{"formula": "bare Cu(111)", "case": "surface Cu atom (bonded to 12 Cu; 2.0 Å below the surface's top heavy atom; one of 16 alike)", "xc": "r2SCAN+rVV10", "Cu-Cu bond length (min) [Å]": 2.50, "longest Cu–Cu bond length [Å]": 2.52}